[r2SCAN+U] CaPbMn2O6 [Pmc21]: G = 81 GPa, modulus of elasticity = 209 GPa